Within PBE+D3(BJ), a sheet of BiSbSTe2 (R3m) (2 layers) (remark: doubtful) is found to have an electron affinity of 4.02 eV.
Within PBE+D3(BJ), a two-dimensional (2D) nanosheet of 4H-CdI₂ (number of layers: 3) is found to have an electron affinity of 4.00 eV.
The (110) facet of ordered Cs₀.₅K₀.₅F (No. 123) (11.4 Å slab) was studied in HSE06@PBE, where its electron affinity equals 0.64 eV.
The (100) facet of SnTiSr₂O₆ (No. 87) (11.2 Å slab) was studied in HSEsol, where its electron affinity equals 3.26 eV.
Within DFT-r2SCAN, a two-dimensional (2D) nanosheet of Bi₂Te₂S (No. 166) (number of layers: 2) is found to have an electron affinity of 4.47 eV.
Within DFT-r2SCAN, the (112̄0) facet of YTlS₂ (No. 166) (5.9 Å slab) is found to have an electron affinity of 3.12 eV.
The (112̄0) facet of rosiaite-type CaSb₂O₆ (8.0 Å slab) was studied in DFT-PBE, where its electron affinity equals 5.42 eV.
Within PBE0@PBE, the (112̄0) facet of HgZnSSe (No. 160) (8.1 Å slab) is found to have an electron affinity of 3.90 eV.
Within LAK, the (11-20) surface of LiInTe2 (P3m1) (9.0 Å film) is found to have an electron affinity of 4.13 eV.
Within DFT (LDA), a two-dimensional (2D) nanosheet of SnF₄ (No. 139) (number of layers: 3) is found to have an electron affinity of 7.47 eV.
A two-dimensional (2D) nanosheet of BiCaS₂F (No. 129) (number of layers: 2) was studied in PBE+D3(BJ) (remark: doubtful: the k-points may have missed a band edge, or a crossing of bands), where its electron affinity equals 4.38 eV.
The (110) facet of zincblende Si₀.₅Ge₀.₅ (H-capped slab of thickness 5.9 Å) was studied in DFT-r2SCAN, where its electron affinity equals 3.09 eV.
The (100) surface of orthorhombic MgSiN2 (Pna21) (13.3 Å film) was studied in DFT-r2SCAN, where its electron affinity equals 2.34 eV.
The (112̄0) facet of In₄NAs₃ (No. 160) (10.2 Å slab) was studied in DFT-r2SCAN, where its electron affinity equals 4.55 eV.
The (001) facet of TiBa₂O₄ (No. 139) (6.7 Å slab) was studied in DFT-PBE, where its electron affinity equals 1.42 eV.
Within HSE06@PBE, a two-dimensional (2D) nanosheet of MgBrI (No. 156) (number of layers: 3) (remark: doubtful) is found to have an electron affinity of 2.54 eV.
The (100) facet of GeSc₂Te₄ (No. 119) (14.6 Å slab) was studied in DFT-PBEsol, where its electron affinity equals 4.37 eV.
The (101̄0) facet of LaNaTe₂ (No. 166) (7.9 Å slab) was studied in HSE06@PBE, where its electron affinity equals 3.03 eV.
A (10-10) film of InGaAlAs3 (about 7 Å thick (on the ordered crystal's own axes), with P for the outermost As) was studied in DFT-PBEsol, where its electron affinity equals 4.18 eV.
The (100) surface of Ga4AlSb5 (Imm2) (4.3 Å film) was studied in DFT-r2SCAN, where its electron affinity equals 3.82 eV.
Within PBE0@PBE, the (001) facet of ordered Ge₀.₅Si₀.₅O₂ (No. 113) (11.1 Å slab) is found to have an electron affinity of 4.32 eV.
Within DFT-PBEsol, the (010) surface of InGa2P3 (Imm2) (11.8 Å film) (remark: doubtful: the k-points may have missed a band edge, or a crossing of bands) is found to have an electron affinity of 4.44 eV.
Within DFT-PBE, the (010) facet of Ga₃AlAs₂Bi₂ (No. 8) (10.8 Å slab) is found to have an electron affinity of 4.08 eV.
The (100) facet of α-LiSiNO (13.0 Å slab) was studied in DFT-PBEsol, where its electron affinity equals 2.39 eV.
Within DFT-PBE, the (100) facet of PbCsBr₃ (No. 140) (15.9 Å slab) is found to have an electron affinity of 3.31 eV.
A two-dimensional (2D) nanosheet of GeBi₂Te₄ (No. 160) (thickness 1 layer) was studied in PW91 (remark: doubtful), where its electron affinity equals 4.98 eV.
Within DFT-r2SCAN, the (010) facet of AlInSc₂YN₅ (No. 44) (4.6 Å slab) is found to have an electron affinity of 2.28 eV.
Within DFT-PBEsol, the (110) facet of ordered Sc₀.₅Al₀.₅N (No. 123) (6.5 Å slab) is found to have an electron affinity of 2.49 eV.
Within PBE+D3(BJ), the (112̄0) facet of GaIn₂N₂As (No. 156) (3.6 Å slab) is found to have an electron affinity of 3.54 eV.
The (100) facet of Al₂GaP₃ (No. 119) (7.8 Å slab) was studied in PBE+D3, where its electron affinity equals 4.10 eV.
The (11-20) surface of GaAl4As3Sb2 (R3m) (6.2 Å film) was studied in DFT-r2SCAN, where its electron affinity equals 4.90 eV.
Within WC, the (001) facet of HfGeO₄ (No. 13) (4.9 Å slab) is found to have an electron affinity of 2.91 eV.